Simulation summary

Ni2ZrSn (Fm-3m) | RPBE + Boltzmann transport with electron-phonon scattering (remark: the same calculation in r2SCAN missed its lab check on Hall coefficients for a constant mean free path) | 295 K ordinary Hall coeff. (low field, − for electrons, + for holes): 3.38 ×10⁻¹⁰ m³/C | phonon-limited Hall mobility μH at 295 K: 5.9 cm² V⁻¹ s⁻¹
gas-phase reaction LiMe → Li + Me | PBE0-D3(BJ) | reactant Li-C distance to the leaving group: 1.960 Å | Wiberg-Mayer bond order to the leaving group (total): 0.46 | compliance-based force constant of the bond that breaks: 113 N/m | sum of Bader atomic charges over the leaving ligand in the reactant: -0.89 e | non-ZPE-corrected dissociation energy to fragments in their unrelaxed geometries: 232 kJ/mol
zinc-blende GaP (F-43m), vacancy of P, charge -1, atom: P with 4 Ga at 2.35 to 2.38 Å, 3.9 Å from the defect | r2SCAN (remark: the vacancy's electrons may be shared out unevenly) | ground-state q_Bader(P): -0.80 e | shift in the QTAIM atomic charge of P from its value in the defect-free crystal: 0.00 e
hydroxylated monoclinic ZrO2(-111), with 4.5 bridging OH per nm², reaction Hf(OtBu)4 → Hf(OtBu)3* + OtBu* (Hf(OtBu)4 = tetrakis(tert-butoxo)hafnium), 1.33 nm² cell | rev-vdW-DF2//r2SCAN+rVV10 (remark: r2SCAN+rVV10 missed its lab check on barriers; a lower path may exist; crowded by its periodic images; the saddle may be that of another motion) | transition-state energy referenced to the reactants at infinite separation: -0.95 eV
anatase modification of TiO2, (101) film at +2% biaxial strain, space group C2/m, the ideal anatase cell's axes, single domain at 0 K and fixed strain | PBEsol (remark: the same calculation in r2SCAN+rVV10 missed its lab check) | ⟨εs⟩: 64.8 | static εr perpendicular to the film surface: 49.7 | static dielectric constant along a: 54.8 | static dielectric constant along b: 109 | total (ionic + electronic) dielectric constant in the c direction: 30.5
SiO2 with an amorphous structure, reaction Si-O + HF → Si-F + H-O of one molecule with one Si-O bond, at one 1.63 Å bond picked for a low transition state, with the attacked Si bonded to 4 O, and the leaving O to 2 Si at an angle of 125° to the bond | r2SCAN+rVV10 (remark: a learned potential made the glass) | zero-point vibrational energy correction for the pre-reactive complex with respect to the separated molecule and glass: 0.07 eV | zero-point vibrational energy (ZPVE) correction to the saddle-point energy relative to the free molecule and the gas-free glass: -0.01 eV | ΔZPE of reaction (vs. free molecule + bare glass): 0.10 eV
gas-phase reaction Y(EtCp)3 + HF → Y(EtCp)2F + EtCpH | transition-state theory on ωB97M(2)//PBE0-D3(BJ) (remark: not checked against measurements; the reactants first form a complex; the barrier from the reactants' complex may be much higher) | log10 of the pseudo-first-order rate constant in s⁻¹ at 100 Pa of co-reactant and 200 °C: 4.6 | log10 of the pseudo-first-order rate constant in s⁻¹ at 100 Pa of co-reactant and 300 °C: 4.2 | log10 of the pseudo-first-order rate constant in s⁻¹ at 100 Pa of co-reactant and 400 °C: 3.9
gas-phase ion-pair formation e⁻ + HfEt(NMe2)2 → HfEt(NMe2)⁺ (rearranged) + NMe2⁻ + e⁻ | ωB97M-V//ωB97X-D3(BJ) (remark: not checked against measurements) | 0 K thermochemical limit for the reaction: 9.22 eV
Al (Fm-3m), Pb on Al's site at the coherent twin boundary on (111) | r2SCAN (VASP) (remark: not checked against measurements) | E_seg at the site nearest the fault plane, negative for binding: -0.118 eV
SiBrI2 adsorbed on Si-terminated TaSi2(10-12) | optB88-vdW//rev-vdW-DF2 (remark: the same calculation in rev-vdW-DF2 missed its lab check) | formation energy referenced to gas-phase HBr, SiH4, HI and H2: -3.59 eV
glassy InGaZnO4, Zn atom (bonded to 4 O at 1.93 to 2.06 Å), defect-free, quenched sample 8 | r2SCAN (remark: such values missed their lab check; a learned potential made the glass; the sign means little, as η is near 1) | ⁶⁷Zn quadrupolar coupling constant C_Q: 25.9 MHz | electric field gradient asymmetry parameter: 0.92
Ni2Al3 (#164), (0001) slab, outer planes as cut: Ni/Al/Ni/Al at depths of 0.0/0.7/1.4/2.4 Å, axes: 4.0 × 4.0 × 4.9 Å | rev-vdW-DF2 (remark: not checked against measurements) | surface energy (at mid-range chemical potentials): 2.90 J/m^2 | surface energy (Al-poor limit): 2.65 J/m^2 | surface energy (Al-rich limit): 3.14 J/m^2
an intermediate of the gas-phase ligand exchange WF6 + Al(N(CH3)2)3 → W(N(CH3)2)F5 + Al(N(CH3)2)2F, singlet, with both the old and the new bonds | ωB97X-D3(BJ) | Al–F separation for the bond created by the reaction: 1.79 Å | Al–F Mayer BO (bond made in the reaction): 0.61
Ga(OH)2(H2O)–PH2 + H2O (aqueous Ga–P cleavage assisted by NH3, GaP cluster model), 3 further explicit waters, etchant at 1 mol/L, hydrolysis | PBE0-D3(BJ)/SMD//B3LYP-D4 (remark: this method missed its lab check; the metal has fewer neighbors than in many solids, so may react far more easily than its film; the metal may hold too few waters; ωB97M-V's barriers on metals are below measured ones) | activation free energy at 25 °C (largest rise from the reactants or any earlier minimum): 74.1 kJ/mol | log10(k_Eyring/s⁻¹) per bond at 25 °C with 1 mol/L etchant: -0.2
HfZrO4 (#2), Pb-on-Zr substitution, an ordered alloy | r2SCAN with HSE06 band edges (remark: spin-orbit coupling matters here, and is left out; the host's gap may be too narrow; the carriers probably lie mostly on the host's atoms) | E(0/2-) - E_VBM: 3.06 eV | E_CBM - E(0/2-): 2.32 eV
pristine α-Al2O3(0001), etch step (*Br)2(*O)3AlBr → the surface without it + AlBr3(g) (AlBr3 leaving; once the site has reacted with 3 HBr), 1.37 nm² cell | r2SCAN+rVV10 (remark: other bonds change too) | vacuum-referenced energy of the slab's highest occupied state after reaction and desorption of any volatile product: -5.81 eV | lowest unoccupied energy level of the slab relative to vacuum after the reaction step and removal of any gaseous product: -1.65 eV | change in outward dipole moment per cell after the reaction step and removal of any gaseous product, relative to the surface before the step: 0.62 e Å